| Crystal | Space group | System | Theory | Remark | Result |
|---|---|---|---|---|---|
| monoclinic hafnium dioxide | P2$_1$/c, no. 14 | Ta interstitial, 0 charge state, S = 1/2, symmetry close to C1 | r²SCAN on HSE06 geometries | - | net unpaired spin on all hafnium atoms combined 0.37 electrons; net unpaired spin on all oxygen atoms combined 0.27 electrons; net unpaired spin on all tantalum atoms combined 0.37 electrons |
| HfSiO4 | I41/amd | vacancy of Si, charge 0, spin 1, about C1 symmetry | HSE06 | a lower, rearranged state exists; the state is in doubt | net unpaired spin on all hafnium atoms combined 0.01 electrons; net unpaired spin on all oxygen atoms combined 1.99 electrons; net unpaired spin on all silicon atoms combined 0.00 electrons |